Task: estimate the r2SCAN+rVV10 result for triclinic ScTeI7 (P-1, #2).
Answer: formation energy -0.71 eV per atom

Task: estimate the r²SCAN result for monoclinic Al2ZnSiN4 (Pc, #7).
Answer: atomic volume 10.3 Å^3/atom

Q: What does r²SCAN give for tetragonal AlNiMn (I4mm, #107)?
A: The ρ is 6.01 g/cm3, the energy relative to competing phases is 85 meV atom⁻¹, the cohesive energy is 4.20 eV per atom and the DOS at EF is 0.45 per eV per atom.

Task: estimate the r²SCAN result for orthorhombic ScY3Si3 (Pmc2_1, #26).
Answer: formation energy -0.84 eV per atom

Task: estimate the r2SCAN+rVV10 result for monoclinic SnMnS2 (Pm, #6).
Answer: ρ 4.20 g/cm3, energy relative to competing phases 32 meV atom⁻¹ and cohesive energy 4.05 eV per atom

Q: What does r2SCAN+rVV10 give for monoclinic BiCd4NaAs4 (P2/m, #10)?
A: The ρ is 6.71 g/cm3, the energy relative to competing phases is 24 meV atom⁻¹ and the cohesive energy is 2.34 eV per atom.

Q: What does r²SCAN give for hexagonal Ca15B8 (P-62m, #189) (no spin)?
A: The ρ is 1.51 g/cm3, the cohesive energy is 3.49 eV per atom and the DOS at EF is 0.722 per eV per atom.

Task: estimate the r²SCAN result for CaHfO (Pmmn) (no spin).
Answer: atomic volume 17.1 Å^3/atom

Q: What does r2SCAN+U give for monoclinic TcCrOF5 (P2/c, #13)?
A: The B0 is 41 GPa.

Q: What does r2SCAN+rVV10 give for monoclinic ZrCr2ZnSe6 (Cm, #8)?
A: The magnetization M is 0.00 μB/atom.

Task: estimate the r2SCAN+rVV10 result for orthorhombic NiSi2S5 (Cmcm, #63).
Answer: atomic volume 20.2 Å^3/atom

Task: estimate the HSE result for orthorhombic AlSi2C2N (Cmc2_1, #36).
Answer: computed band-gap energy 3.71 eV

Q: What does r²SCAN give for CaAlSn5 (R3m)?
A: The ρ is 4.84 g/cm3, the energy relative to competing phases is 108 meV atom⁻¹, the cohesive energy is 3.27 eV per atom and the DOS at EF is 0.34 per eV per atom.

Task: estimate the r2SCAN+U result for hexagonal Rh6FeCu5O13 (P-6m2, #187).
Answer: spin-spiral stabilization energy relative to the most stable collinear configuration 21.3 meV per magnetic atom, spin-spiral period length 2π/q 5 Å, spin-spiral turn angle between the closest neighbors that turn, measured from collinear alignment 60 ° and turn angle per unit length of the magnetic spiral 766 ° per nm

Task: estimate the r2SCAN+rVV10 result for La2Ni2Te5 (C2/m).
Answer: magnetization M 0.00 μB/atom

Q: What does r2SCAN+rVV10 give for monoclinic RuMn3TiP4 (C2/m, #12)?
A: The max. atomic moment is 3.23 μ_B, the magnetic polarization J is 0.00 T, the magnitude of the spin polarisation of the Fermi-level density of states is 0.00 % and the ferromagnetic stabilization energy relative to the lowest competing magnetic order is -56.7 meV per magnetic atom.

Task: estimate the r2SCAN+U result for MnV4O5 (Cmcm).
Answer: formation energy -2.08 eV per atom

Q: What does r²SCAN give for orthorhombic PtCo2V (Pmmn, #59) (remark: the magnetic order is undecided)?
A: The max. atomic moment is 1.56 μ_B, the magnetic polarization J is 0.00 T and the magnitude of the spin polarisation of the Fermi-level density of states is 0.00 %.

Task: estimate the r²SCAN result for the (01-12) surface of La2Ni17 (R-3m).
Answer: surface energy γ 1.99 J/m2

Q: What does r2SCAN+rVV10 give for monoclinic WRu2O7 (Pc, #7)?
A: The atomic volume is 10.9 Å^3/atom.

Task: estimate the r2SCAN+rVV10 result for monoclinic BeGeW2Te6 (P2_1, #4).
Answer: ρ 7.57 g/cm3, energy relative to competing phases 42 meV atom⁻¹, cohesive energy 4.11 eV per atom and DOS at EF 0.09 per eV per atom

In experiments on Fe0.8Rh0.2 (alloy), the saturation moment per atom is 2.42 μB.
Q: What does r²SCAN give for Fe4Rh (I4/m)?
A: The magnetization M is 2.43 μB/atom.

Task: estimate the r2SCAN+rVV10 result for hexagonal SnCr2Se5 (P-6m2, #187).
Answer: ρ 5.76 g/cm3, energy relative to competing phases 134 meV atom⁻¹ and cohesive energy 3.61 eV per atom

Q: What does r²SCAN give for cubic GaCuMn2(331) (Fm-3m, #225)?
A: The surface energy γ is 1.55 J/m2.